Calculated properties

Formula & System & Functional & Remark & Quadrupole coupling constant C_Q of ¹¹⁵In [MHz] \\
\hline
melt-quenched amorphous InGaZnO4 (quench rate 270 K/ps) & In atom (bonded to 5 O; 3.98 Å from the defect) at an O vacancy holding one H (charge +1; as H on metal; the missing O was bonded to 2 In and 1 Zn; nearest metals Zn at 1.9 Å, In at 2.1 Å, In at 2.3 Å, Ga at 3.2 Å and Ga at 3.3 Å) & HSE06 on r2SCAN geometries & such values missed their lab check, which had only other elements; a learned potential made the glass & 206 \\